| crystal | symmetry | system | theory | Ir isomer shift relative to Ir metal [mm/s] |
|---|---|---|---|---|
| Zr2Ir2Ga | C2/c | Mössbauer signal from 193Ir nuclei | r²SCAN | 1.29 |